Simulation summary

r2SCAN with HSE06 band edges gives Sn at the In position (SnIn) in rhombohedral InGaO3 (indium gallium oxide) (R-3) (under the most favorable growth conditions for the defect) an energy of defect formation with the Fermi level at the gap centre of -1.39 eV.
r2SCAN+rVV10 with HSE06 band edges predicts that a missing Hg atom (VHg) in orthorhombic Hg2BeTe3 (mercury beryllium telluride) (Cmc2_1) (under the most favorable growth conditions for the defect) has an energy of defect formation with the Fermi level at the gap centre of 0.38 eV.
r2SCAN with HSE06 band edges predicts that F at the O position (FO) in trigonal Mg2ZnO3 (magnesium zinc oxide) (P-3m1) (defect at 2d (1/3, 2/3, 0.83), optimal synthesis conditions for its formation) (remark: further charges may be stable) has an energy of defect formation with the Fermi level at the gap centre of 0.06 eV.
r2SCAN+rVV10 with HSE06 band edges gives Mg at the Al position (MgAl) in tetragonal CaAl2Te4 (calcium aluminum telluride) (P4/nbm) (2d (0.75, 0.25, 0.5), growth limit minimizing the defect's ΔHf) (remark: further charges may be stable) an energy of defect formation with the Fermi level at the gap centre of 0.40 eV.